First-principles data

Q: What does rev-vdW-DF2 give for SiH3N(CH3)2 adsorbed on Ru/Si-terminated CsCl-type RuSi(110) precovered with 2.1 tmm per nm² (0.97 nm² cell, tmm: trimethylenemethane) (remark: an adsorbed state may be short-lived; it may split as it lands)?
A: The shortest bond from adsorbate Si to surface Ru is 2.41 Å, the shortest bond from adsorbate Si to surface Si is 2.89 Å, the shortest bond from adsorbate H to surface Ru is 1.68 Å, the C-N bond length within the adsorbate is 1.46 Å, the N-Si bond length within the adsorbate is 1.77 Å and the longest Si-H bond length within the adsorbate is 1.84 Å.